Within PBEsol, C-site Si (Si_C) (next to 4 Nb and 2 Ta) in ordered Ta1.5Nb1.5CN2 (Cm, no. 8) (25% Si doping) is found to have a cell parameter a of 12.23 Å, a lattice parameter b of 3.045 Å, a c-axis length of 7.621 Å, an average distance from the impurity site to the 6 nearest atoms of 2.363 Å and an atomic volume change ΔΩ/Ω0 of 4.381 %.

γ-Si3N4 (Fd-3m) was studied in revPBE, where its calculated maximum bandgap in the neighbourhood of the Fermi energy equals 3.401 eV and its calculated occupied-unoccupied gap equals 3.401 eV. In experiments on Si3N4 (Fd-3m), the band gap is 4.8 eV (c (cubic)).